TbNi2B2C (I4/mmm, #139) | DFT-PBEsol | density: 8.164 g/cm³ | mean distance to the nearest neighbour: 1.845 Å | lattice constant a: 3.497 Å | lattice constant c: 10.31 Å | mean distance from the Tb site to its 4 nearest neighbours: 2.473 Å [experiment: a = 3.553, c = 10.449 Å (300 K)]